First-principles data

In3GaAl2Sb6 (space group P2), Tl substituting for Al, 1 in 4
functional: DFT (PBEsol)
substitution energy: 0.62 eV

FrRbMnF6 (space group F-43m), (110) surface, 6.3 Å film
functional: HSE06 hybrid DFT
largest spin moment on one atom: 2.655 μB